We ran PET-OMat-S (machine-learned potential) on Cr3FeCo4 in P21/m and found that its energy of formation is 0.03 eV/atom.